Calculated properties

* P-4m2 phase of Si3Ge with carbon substituted for 1.04% of its silicon atoms (3.8×10²⁰ dopants per cm³), ordered-alloy host, neutral dopant superlattice, 4 Si nearest neighbors, lattice fixed at the undoped r2SCAN value, -42m site, without SOC: DFT (r2SCAN) (remark: not checked against measurements; another form is close in energy, and other methods may prefer it) E_C at 0.33 of ΓZ minus E_CBM (undoped host) 0.189 eV, change upon doping in the energy offset from the CBM of the conduction valley at fractional position 0.33 on the path from Γ to Z 0.017 eV